Computed values

## Au2RhY in P4/mmm, hafnium-on-yttrium substitution (HfY), 1 in every 8 substituted
HSE06 hybrid DFT results
electronic density of states near the Fermi level (within about 0.4 eV): 0.188 states/eV per atom